Calculated properties

In-Ga-Zn oxide (amorphous, 2:1:1 metal atomic ratio), O atom (bonded to 2 In, 1 Ga and 1 Zn; 3.19 Å from the defect) at an O vacancy (charge +2; the missing O was bonded to 2 In and 2 Zn; nearest metals Zn at 2.2 Å, Zn at 2.4 Å, In at 2.5 Å, In at 2.7 Å and Ga at 2.9 Å) by HSE06 on r²SCAN geometries (remark: such values missed their lab check; a learned potential made the glass; includes a lasting rearrangement of the glass) → ¹⁷O quadrupole coupling constant (C_Q) 4.11 MHz
dissociation of Al(Me-amd)I* into AlI* and Me-amd* on Al/Rh-terminated RhAl(110), Me-amd: N,N'-dimethylacetamidinate by harmonic transition-state theory on r²SCAN+rVV10//rev-vdW-DF2 (remark: the same calculation in rev-vdW-DF2 missed its lab check on barriers; DFT didn't follow the whole path) → log10(k_rev/s⁻¹) at 300 °C, per site at unit coverages 10.9
4H-SiC, Fe dopant on a Si site (Fe_Si), 4H polytype, Si(h) site, q = +1, 1 unpaired electron, no phonon-carrier scattering, defect concentration 1×10²⁰ cm⁻³, directionally averaged by HSE06 (partly with r²SCAN force constants) + T-matrix and Boltzmann transport (remark: the same calculation in r2SCAN missed its lab check on dopants that give free carriers; the defect's scattering is probably a little low; leaves out scattering by the defect's spin or reorientation; from a small supercell, whose images affect the defect strongly) → lattice thermal conductivity at 300 K with defect scattering from force-constant changes only 308 W m-1 K-1
NaHg2 (P6/mmm), r2SCAN structure by LAK + Boltzmann transport with a constant relaxation time (remark: the same calculation in r2SCAN missed its lab check on Hall coefficients for a constant mean free path; the lattice has imaginary phonons at 295 K in one or more functionals; a component's sign depends on the scattering that is assumed) → ordinary Hall effect (OHE) coefficient in a weak a-axis magnetic field at 295 K (negative for electrons) -0.933 ×10⁻¹⁰ m³/C, 295 K low-field ordinary Hall coefficient (B along c, electrons negative, holes positive) -0.910 ×10⁻¹⁰ m³/C, low-field ordinary Hall constant at 295 K, averaged over field directions (positive if hole-like) -0.925 ×10⁻¹⁰ m³/C